Compound & Functional & Remark & Result \\
\hline
Sc5Si3 on GaSb(110) & r²SCAN with HSE06 band edges & this method failed its lab check & n-SBH 0.28 eV; p-SBH 0.26 eV \\
Rh$_{2}$Si contact to Si(001), with segregated Y & r²SCAN with HSE06 band edges & this method failed its lab check & n-SBH 0.59 eV; p-SBH 0.53 eV \\
RhSn$_{2}$ contact to diamond(001) & DFT (r2SCAN) & - & interface energy per unit area 4.35 J m⁻² \\
interface between crystalline W$_{3}$ScN$_{4}$ and HfO$_{2}$, with 2 interfacial O atoms per nm² & DFT (r2SCAN) & a learned potential made the glass; this method failed its lab check & metal gate effective work function 4.134 eV \\
B3 AlSb(110)/chalcopyrite AgAlTe$_{2}$(110), lattice match 3 & r²SCAN+rVV10 & - & interface separation work (W$_{sep}$) 0.53 J m⁻²; smallest atom-to-atom distance between the two slabs 2.41 angstrom; dipole-induced energy shift at the interface 0.05 eV \\
cubic ZrC(100)/tetragonal Cu$_{2}$ZnSiTe$_{4}$(001) & r²SCAN+rVV10 & this method failed a lab check: work of separation & interface separation energy 0.99 J m⁻² \\
SiGe channel with a Ca$_{0.8}$Al$_{0.2}$O$_{1.1}$ dielectric & dielectric-dependent PBE0 & a learned potential made the glass; this method failed its lab check & computed dielectric film band gap (E$_{g}$) 5.474 eV \\
hexagonal CuI(11-20)/tetragonal AgYTe$_{2}$(001) & r²SCAN+rVV10 & - & interface separation energy 0.67 J m⁻²; shortest nearest-neighbour distance across the interface 2.53 angstrom; dipole-induced potential shift at the interface -0.08 eV \\